Within LDA+U, Ba2SrMn2O8 (space group R-3m, #166) (remark: doubtful: it includes the strain energy of another functional's geometry) is found to have an energy of mixing ΔE_mix (reference states: Ba3Mn2O8 and Sr3Mn2O8, both in space group R-3m) of 17.83 meV/atom.